First-principles data

[r²SCAN+SOC] GaAl2P3 (110) [C2221], film thickness 10.4 Å (remark: doubtful: it includes the strain energy of another functional's geometry): surface energy = 1.68 J/m2
[LDA] MgVI4 [P2/m], two-dimensional structure, number of layers: 2: ionization energy = 4.70 eV
[GGA-PBEsol] Ga4AlP2As3 [Imm2], Ge substituting for As (GeAs) (site 2 of 3), on 1 of 15 sublattice sites (remark: doubtful): substitution energy = 1.50 eV
[mBEEF] La2Pd4As3Te [P-4m2]: density of states within about 0.4 eV of the Fermi level = 0.452 states/eV per atom
[HSE] Sc3ZnO [Pm-3m], neutral Ar interstitial, 40-atom cell, from the pure elements (remark: doubtful: it includes the strain energy of another functional's geometry): defect formation energy = 7.10 eV
[optB88-vdW] Ir2ZnGa [Cmmm]: computed band gap = 0.00 eV
[HSE] Al3BN2P2 [P3m1], (11-20) surface, 6.6 Å film (remark: doubtful: it includes the strain energy of another functional's geometry): surface energy = 0.63 J/m2
[r²SCAN-L] Ag7Al [P4/mmm], neutral Al vacancy, 32-atom cell: density of states within about 0.4 eV of the Fermi level = 0.296 states/eV per atom
[HSE12] BaPtCu [P-6m2], neutral B interstitial, 24-atom cell: density of states within about 0.4 eV of the Fermi level = 0.271 states/eV per atom
[PBEsol+SOC] MnCu2In [Fm-3m], (110) surface, 8.6 Å film: work function = 4.41 eV
[SCAN+rVV10] CaPdAgZn (11-20) [R3m], film thickness 8.8 Å: work function = 3.90 eV
[HSE] orthorhombic CaGe2O5, B substituting for Ge (BGe) (5-fold site), on 1 of 8 sublattice sites (remark: doubtful): computed widest gap near the Fermi level = 2.009 eV
[HSE] La4Ti2Zn2Bi3AsO4 [Fmm2] (remark: doubtful: it includes the strain energy of another functional's geometry): energy of formation = -1.81 eV/atom
[HSE] Bi3PS3 [P21/m], Sb substituting for S (SbS) (site 2 of 3), on 1 of 12 sublattice sites: computed gap between filled and empty levels = 0.000 eV
[MGGAC] Mg2Pt3Pd8 [P-1], neutral Mg monovacancy (VMg), 26 atoms per supercell: density of states within about 0.4 eV of the Fermi level = 1.112 states/eV per atom
[HSEsol] LaRhPdGa2 [I-4m2], Li substituting for Pd, 1 in 5: density of states within about 0.4 eV of the Fermi level = 0.486 states/eV per atom